{"compound": "Cs₂MnSnTe₄", "space_group": "Fddd", "method": "r²SCAN+rVV10", "electron effective mass [m0]": 0.34}
{"compound": "EuAl₃(BO₃)₄ (europium aluminum borate)", "space_group": "C2", "method": "r²SCAN", "electron effective mass [m0]": 30.00}
{"compound": "BaAgMgCl₆", "space_group": "C2", "method": "r²SCAN+rVV10", "electron effective mass [m0]": 12.00}
{"compound": "ordered CdTe₀.₅S₀.₅", "space_group": "R3m", "method": "r²SCAN+rVV10", "electron effective mass [m0]": 0.13}
{"compound": "KInSb", "space_group": "C2/m", "method": "r²SCAN+rVV10", "electron effective mass [m0]": 0.17}
{"compound": "KPaSe2S", "space_group": "P4/mmm", "method": "r²SCAN+rVV10", "electron effective mass [m0]": 4.70}
{"compound": "Rb₂AgBaCl₅", "space_group": "Cmc2₁", "method": "r²SCAN+rVV10", "electron effective mass [m0]": 0.48}
{"compound": "KTlNbCl₆", "space_group": "P3̄1c", "method": "r²SCAN+rVV10", "electron effective mass [m0]": 6.30}